Simulation summary

Q: What does transition-state theory on r²SCAN+rVV10 give for the reaction O-Cu(acac)* + HCOOH → O-Cu(O2CH)* + Hacac (co-reactant's ligand exchange; following O-H* + Cu(acac)2 → O-Cu(acac)* + Hacac; the grafted Cu is bonded to one O of the surface) on α-cristobalite SiO2(101) surface with a single-silanol density of 4.9 nm⁻² (surface supercell of 1.63 nm²) (remark: this method missed its lab check on barriers; a higher saddle may lie on the way; the products lie above the transition state)?
A: The log10 k_ads→TS (k in s⁻¹) at 100 °C is -1.0, the log10 k_ads→TS (k in s⁻¹) at 200 °C is 2.0, the log10 k_ads→TS (k in s⁻¹) at 300 °C is 4.0 and the log10 k_ads→TS (k in s⁻¹) at 400 °C is 5.4.

Q: What does transition-state theory on HSE06-D3(BJ)//r²SCAN+rVV10 with a CCSD(T) cluster correction give for the reaction SnH3* + H* → SnH2* + H2(g) (elimination from an adsorbed fragment; the group's H leaves with the other site's H) at two bonded surface atoms (Ge-SnH3 and Ge-H) on otherwise hydrogen-terminated Si(110) surface (simulation cell of area 1.25 nm²) (remark: not checked against measurements)?
A: The base-10 logarithm of the rate constant in s⁻¹ for crossing the activation barrier at 400 °C is -0.5, the base-10 logarithm of the rate constant in s⁻¹ for crossing the activation barrier at 600 °C is 2.6, the base-10 logarithm of the rate constant in s⁻¹ for crossing the activation barrier at 800 °C is 4.6 and the base-10 logarithm of the rate constant in s⁻¹ for crossing the activation barrier at 1000 °C is 6.0.

Q: What does transition-state theory on rev-vdW-DF2//r²SCAN+rVV10 give for the reaction CH3* + H* → CH2* + H2(g) (elimination from an adsorbed fragment; the group's H leaves with the other site's H) at the two atoms of one dimer (Si-CH3 and Si-H) on otherwise H-covered 3C-SiC(001)-2×1 (1.52 nm² cell) (remark: not checked against measurements; a spin crossing wasn't calculated)?
A: The log₁₀ of the first-order rate constant for barrier crossing at 1100 °C, in s⁻¹ is 3.0, the log₁₀ of the first-order rate constant for barrier crossing at 1350 °C, in s⁻¹ is 4.8 and the log₁₀ of the first-order rate constant for barrier crossing at 1600 °C, in s⁻¹ is 6.1.

Task: estimate the transition-state theory on HSE06-D3(BJ)//r²SCAN+rVV10 result for the reaction O-H* + O-Sn(OH)3* → (O)2Sn(OH)2* + H2O (condensation; following O-H* + SnCl4 → O-SnCl3* + HCl and then O-SnCl3* + H2O → O-SnCl2(OH)* + HCl and then O-SnCl2(OH)* + H2O → O-SnCl(OH)2* + HCl and then O-SnCl(OH)2* + H2O → O-Sn(OH)3* + HCl; the grafted Sn is bonded to one O and two OH of the surface) on hydroxylated α-Al2O3(0001), with 15.3 bridging OH per nm² (1.37 nm² cell) (remark: not checked against measurements; a higher saddle may lie on the way; the products lie above the transition state).
Answer: base-10 logarithm of the rate constant in s⁻¹ for crossing the activation barrier at 100 °C 5.0, base-10 logarithm of the rate constant in s⁻¹ for crossing the activation barrier at 200 °C 6.5, base-10 logarithm of the rate constant in s⁻¹ for crossing the activation barrier at 300 °C 7.5 and base-10 logarithm of the rate constant in s⁻¹ for crossing the activation barrier at 400 °C 8.2

Q: What does transition-state theory on HSE06-D3(BJ)//r²SCAN+rVV10 with a ωB97M-V cluster correction give for the reaction Si2H5* + H* → SiH2* + SiH4(g) (elimination from an adsorbed fragment; the group's SiH3 leaves with the other site's H, and its Si atom bonds to that site) at neighbouring atoms of two dimers in one row (Ge-Si2H5 and Ge-H) on Ge(001)-(2×1):H surface, apart from the reacting sites (surface supercell of 2.56 nm²) (remark: not checked against measurements; a lower path may exist)?
A: The log₁₀ of the first-order rate constant for barrier crossing at 300 °C, in s⁻¹ is -7.7, the log₁₀ of the first-order rate constant for barrier crossing at 400 °C, in s⁻¹ is -4.5 and the log₁₀ of the first-order rate constant for barrier crossing at 500 °C, in s⁻¹ is -2.1.

Q: What does transition-state theory on rev-vdW-DF2//r²SCAN+rVV10 give for the etch step (*N)(*O)2Si(NH2) + HF(g) + H2O(g) → (*O)2SiF(NH2) + *NH + H2O(g) (HF breaking the Si-N back bond, with H2O as the proton's relay) on non-crystalline Si2N2O with functional groups at areal densities of 1.7 nm⁻² (NH2), 3.4 nm⁻² (OH) and 3.4 nm⁻² (NH) (Si site, starting coordination 2 O (1.63, 1.64 Å) + 2 N (1.71, 1.72 Å), rupture of the 1.72 Å bond, lateral cell area 1.18 nm²) (remark: r2SCAN+rVV10 missed its lab check on barriers; a higher saddle may lie on the way; its edge-sharing tetrahedra may be unusually reactive; one patch of a glass that a learned potential made; one site of one small amorphous model; the surface is metastable, as it has a lower form)?
A: The log10 of the elementary-step rate constant in s⁻¹ from the adsorbed state at T = 25 °C is -9.1, the log10 of the elementary-step rate constant in s⁻¹ from the adsorbed state at T = 250 °C is 0.0 and the log10 of the elementary-step rate constant in s⁻¹ from the adsorbed state at T = 600 °C is 4.8.

Task: estimate the transition-state theory on HSE06-D3(BJ)//r²SCAN+rVV10 result for the reaction SiH2Cl2(g) → SiHCl2* + H* (dissociative adsorption) at the two atoms of one dimer (bare Si and bare Si) on clean Si(001)-2×1 (2.36 nm² cell) (remark: r2SCAN+rVV10 missed its lab check on barriers).
Answer: log10 k_ads→TS (k in s⁻¹) at 400 °C 9.6 and log10 k_ads→TS (k in s⁻¹) at 600 °C 10.1

Q: What does transition-state theory on RPBE//r²SCAN+rVV10 give for the reaction B-N-H* + AlCl3 → B-N-AlCl2* + HCl (next cycle's ligand exchange; following N-H* + BCl3 → N-BCl2* + HCl and then N-BCl2* + NH3 → N-BCl(NH2)* + HCl and then N-BCl(NH2)* + NH3 → N-B(NH2)2* + HCl; the grafted B is bonded to one NH of the surface) on β-Si3N4(0001) with 6.0 NH2 and 6.0 NH per nm² (1.50 nm² cell) (remark: r2SCAN+rVV10 missed its lab check on barriers; the products lie above the transition state)?
A: The log10 surface reaction rate constant (s⁻¹, from the adsorbed state, 100 °C) is 7.5, the log10 surface reaction rate constant (s⁻¹, from the adsorbed state, 200 °C) is 8.7, the log10 surface reaction rate constant (s⁻¹, from the adsorbed state, 300 °C) is 9.4 and the log10 surface reaction rate constant (s⁻¹, from the adsorbed state, 400 °C) is 10.0.

Task: estimate the transition-state theory on r²SCAN+rVV10 result for the reaction W(CO)6 → W(CO)5* + CO* (dissociative adsorption) on bare Au(111) surface (surface supercell of 1.16 nm²) (remark: this method missed its lab check on barriers; a barrierless path may exist).
Answer: log10 k_ads→TS (k in s⁻¹) at 300 °C 6.5 and log10 k_ads→TS (k in s⁻¹) at 400 °C 7.3

Q: What does transition-state theory on rev-vdW-DF2//r²SCAN+rVV10 give for the etch step *TaCl2 + *Cl → TaCl3(g) (the Ta is an adatom, and takes Cl from the terrace) on Ta(110) with 0.8×10¹⁴ cm⁻² Cl adsorbed on the terrace (cell area 1.23 nm²) (remark: not checked against measurements; a higher saddle may lie on the way; the products lie above the transition state; the saddle may be that of another motion)?
A: The log10 of the barrier-crossing rate constant in s⁻¹ at 25 °C is 0.6, the log10 of the barrier-crossing rate constant in s⁻¹ at 250 °C is 5.8 and the log10 of the barrier-crossing rate constant in s⁻¹ at 600 °C is 8.6.

Task: estimate the transition-state theory on r²SCAN+rVV10 result for the reaction O-H* + GaCl3 → O-GaCl2* + HCl (first ligand exchange) on hydroxylated rutile SnO2(110) with 4.7 terminal OH and 4.7 bridging OH per nm² (surface supercell of 1.29 nm²) (remark: this method missed its lab check on barriers; a lower path may exist; other bonds change too; sensitive to the slab's thickness; the products lie above the transition state).
Answer: log10 k_ads→TS (k in s⁻¹) at 100 °C -1.1, log10 k_ads→TS (k in s⁻¹) at 200 °C 1.9, log10 k_ads→TS (k in s⁻¹) at 300 °C 3.9 and log10 k_ads→TS (k in s⁻¹) at 400 °C 5.2

Task: estimate the transition-state theory on rev-vdW-DF2//r²SCAN+rVV10 result for the reaction Ru(EtCp)2 → Ru(EtCp)* + EtCp* (dissociative adsorption) on bare Ru(0001) surface (surface supercell of 1.01 nm²) (remark: r2SCAN+rVV10 missed its lab check on barriers; a higher saddle may lie on the way; crowded by its periodic images; the saddle covers only a later part of the step).
Answer: log10 k (s⁻¹) for barrier crossing starting from an intermediate, 100 °C 7.8, log10 k (s⁻¹) for barrier crossing starting from an intermediate, 200 °C 8.9, log10 k (s⁻¹) for barrier crossing starting from an intermediate, 300 °C 9.7 and log10 k (s⁻¹) for barrier crossing starting from an intermediate, 400 °C 10.2